Computed values

[DFT-LDA] triclinic C20H17ClN2O4 [P1], at 3 GPa: average electron effective mass = 5.20 m_e
[HSE06+D3] monoclinic C34H16 [P2_1/c], -0.75% biaxial strain in the (001) plane: average electron effective mass = 1.25 m_e
[optB86b-vdW] rhombohedral CdSiCl6 [R-3]: average electron effective mass = 0.48 m_e
[HSE06+D3(BJ)] Ca2TeCl2 [P-3m1]: average electron effective mass = 0.47 m_e
[LMBJ] As2SO2 [C2], +1.5% biaxial strain in the (001) plane: average electron effective mass = 1.06 m_e
[vdW-DF] hexagonal PbSnSeTe [P6_3mc]: average electron effective mass = 0.30 m_e
[DFT (PBEsol)] higher manganese silicide Mn4Si7, -0.8% uniaxial strain along [001] (remark: doubtful): average electron effective mass = 5.09 m_e
[vdW-DF-cx] rhombohedral RbYIn2Cl6 [R3] (remark: doubtful): average electron effective mass = 1.13 m_e
[rMGGAC] cubic Rb3TaTe4 [I-43m]: average electron effective mass = 0.90 m_e
[r2SCAN meta-GGA] delafossite AgAlO2 [R-3m], -1.5% uniaxial strain along [11-20]: average electron effective mass = 0.52 m_e
[DFT (PBEsol)] CsCrTe2 [R3m], +1% biaxial strain in the (0001) plane: average electron effective mass = 0.33 m_e
[r2SCAN meta-GGA] tetragonal Mg2CdZn2O5 [I-4m2]: average electron effective mass = 0.27 m_e